First-principles data

Q: What does r2SCAN give for an O atom (bonded to 2 In and 1 Ga; 3.34 Å from the defect) at interstitial H (charge -1; as a hydroxyl; nearest metals Ga at 2.4 Å, Zn at 2.6 Å, In at 2.6 Å, Ga at 3.0 Å and Ga at 3.1 Å) in amorphous InGaZnO4 of low density (4.75 g/cm³) (remark: such values missed their lab check; a learned potential made the glass; metals trap two of the electrons, and in HSE06 such forms are almost never as stable as charge +1; includes a lasting rearrangement of the glass)?
A: The ¹⁷O quadrupolar coupling constant C_Q is 5.84 MHz and the asymmetry η_Q of the quadrupole coupling tensor is 0.46.